Calculated properties

According to PBEsol, arsenic-site silicon in rock-salt indium arsenide (Fm3̄m, #225) (6.25% Si) has a mean density of states in a window of roughly ±0.4 eV centred on EF of 0.543 states/eV per atom.